{"formula": "gas-phase reaction SiCl(CH3)3 + Si(OSiH3)3 → Si(CH3)3 + SiCl(OSiH3)3", "case": "second reactant: a molecular model of an E′ centre, which is a threefold Si with an unpaired electron; surface modeled: silica", "xc": "transition-state theory with Eckart tunneling on ωB97M-V//ωB97X-D3(BJ)", "remark": "not checked against measurements", "log10 of the reaction probability per collision (100 °C, high-pressure limit)": -16.0, "log10 of the reaction probability per collision (200 °C, high-pressure limit)": -14.1, "log10 of the reaction probability per collision (300 °C, high-pressure limit)": -12.8, "log10 of the reaction probability per collision (400 °C, high-pressure limit)": -11.9}
{"formula": "4H-SiC", "sg": "P63mc", "case": "Co on Si's site, 4H polytype, charge -1, spin 2, on the hexagonal site of Si, about Cs symmetry, nucleus: C with 3 Si at 1.84 to 1.86 Å and 1 Co at 1.98 Å, 1.98 Å from the atom with the most spin, mean of 3 alike", "xc": "PBEsol on HSE06 geometries", "remark": "the ground state is unsure; not a gapped ground state in this method", "isotropic ¹³C hyperfine coupling a [MHz]": 5.60, "axial ¹³C hyperfine coupling b (A∥ = a + 2b) [MHz]": 3.91, "net spin on the atom (in its Voronoi cell) [electrons]": 0.212}
{"formula": "free-standing (001) slab of monoclinic (P21/c) Hf₀.₅Zr₀.₅O₂ with 6 cation layers", "case": "Hf/Zr alternating plane by plane, after adsorption of 2 NH₃ per side per 27 Å² cell", "xc": "PBEsol on r2SCAN+rVV10 geometries", "remark": "not checked against measurements; sensitive to the arrangement of H", "magnitude of the difference between its faces' vacuum levels [eV]": 0.16}
{"formula": "Cr(CO)₆ on the bare molybdenum (110) surface", "case": "molecular adsorption, coverage 0.89 nm⁻²", "xc": "r2SCAN+rVV10", "deformation energy of the surface [eV]": 0.80, "deformation energy of the adsorbate [eV]": 5.82, "interaction energy of the deformed adsorbate and surface [eV]": -11.54, "nonlocal dispersion term of the adsorption energy [eV]": -0.97}
{"formula": "Ti(0001) with 7.6 F per nm² on its terrace", "case": "etch step *TiF + *F → TiF2(g) (the Ti is an adatom, and takes F from the terrace), 1.19 nm² cell", "xc": "transition-state theory on rev-vdW-DF2//r2SCAN+rVV10", "remark": "not checked against measurements; its electronic state is in doubt; r2SCAN+rVV10's magnetism here may be an artefact; the initial surface has a lower form; the products lie above the transition state", "log10 of the rate constant of crossing the barrier in s⁻¹ (25 °C)": 5.9, "log10 of the rate constant of crossing the barrier in s⁻¹ (250 °C)": 9.0, "log10 of the rate constant of crossing the barrier in s⁻¹ (600 °C)": 10.7}
{"formula": "bare monoclinic ZrO2(-111)", "case": "ordered monolayer of the carboxylic acid C13H26O2 (R-COOH → RCOO* + H*, R = dodecyl, H* on a surface anion), 2.25 molecules per nm², 1 per cell", "xc": "r2SCAN+rVV10 on rev-vdW-DF2 geometries", "remark": "this kind of calculation missed its lab check; such changes were mostly too negative", "change in work function on coating (the step in the vacuum level, with no band bending) [eV]": -0.70}
{"formula": "the gas-phase ion-pair formation e⁻ + TaI2 → TaI⁺ + I⁻ + e⁻", "xc": "PBE0-D3(BJ)//ωB97X-D3(BJ)", "remark": "not checked against measurements; a ground state's spin is unsure", "thermochemical threshold energy at 0 K [eV]": 7.93}
{"formula": "HfO₂ on GaAs(001) (Ga-term.)", "case": "model's 12 O atoms bonded to two Hf and one Ga in the amorphous HfO2 in a stack", "xc": "PBEsol on HSE06 geometries", "remark": "atoms' shifts narrowly missed their lab check; one small model of the interface", "mean initial-state O 1s binding-energy shift (relative to the mean line inside the amorphous HfO2) [eV]": 0.33, "lowest initial-state O 1s binding-energy shift (relative to the mean line inside the amorphous HfO2) [eV]": -0.32, "highest initial-state O 1s binding-energy shift (relative to the mean line inside the amorphous HfO2) [eV]": 0.61}
{"formula": "non-crystalline SiO₂ with 4.1 surface OH groups per square nanometer", "case": "reaction O-H* + HfCp(NMe2)3 → O-Hf(C5H5)(NMe2)2* + HNMe2 (HfCp(NMe2)3 = (cyclopentadienyl)tris(dimethylamido)hafnium), 1.45 nm² supercell, gas pressure 10 Pa", "xc": "transition-state theory on r2SCAN+rVV10", "remark": "this method missed its lab check on sticking probabilities; one patch of a glass that a learned potential made; the slab has a lower form", "log10 of the reverse rate constant in s⁻¹ (250 °C)": 8.7, "log10 of the reaction probability per collision (250 °C)": 0.0}
{"formula": "AlN(10-10), with one NH2 on each top Al and one H on each top N", "case": "reaction N-AlMe(OiPr)* + N → N-AlMe(OCMe2)* + NH (hydrogen abstraction by a radical; following N-H* + AlMe2(OiPr) → N-AlMe(OiPr)* + CH4; the grafted Al is bonded to one N and one NH2 of the surface), 0.93 nm² cell", "xc": "r2SCAN+rVV10", "N-H distance at the transition state (a bond that the reaction forms) [Å]": 1.26, "C-H distance at the transition state (a bond that the reaction breaks) [Å]": 1.40, "lower bound on the transition state's imaginary frequency [cm-1]": 1346}
{"formula": "otherwise hydrogen-terminated Si(110) surface", "case": "reaction Si2H5* → SiH* + SiH4(g) (elimination from an adsorbed fragment; the group's SiH3 leaves with one of its own H atoms) at two bonded surface atoms (Ge-Si2H5 and Ge-H), 1.25 nm² simulation cell", "xc": "RPBE//r2SCAN+rVV10", "remark": "not checked against measurements; no saddle was found", "activation barrier [eV]": 1.59}
{"formula": "Hf2Hg", "sg": "I4/mmm", "case": "r2SCAN structure", "xc": "r²SCAN", "remark": "the lattice has imaginary phonons at 295 K in one or more functionals", "product ρλ of resistivity and mean free path (constant mean free path, along a) [×10⁻¹⁶ Ω m²]": 12.2, "product ρλ of resistivity and mean free path (constant mean free path, along c) [×10⁻¹⁶ Ω m²]": 23.5, "product ρλ of resistivity and mean free path (constant mean free path, from the conductivity's mean over directions) [×10⁻¹⁶ Ω m²]": 14.5}